DFT results

compound  system  functional  remark  segregation energy at the most stable site, relative to a substitutional site in bulk IrAl (negative = favorable segregation) [eV]
tungsten atom replacing iridium at the Σ3 [1-10](112) symmetric tilt grain boundary in IrAl of CsCl type  0.88 nm² per solute atom  RPBE  not checked against measurements  -0.12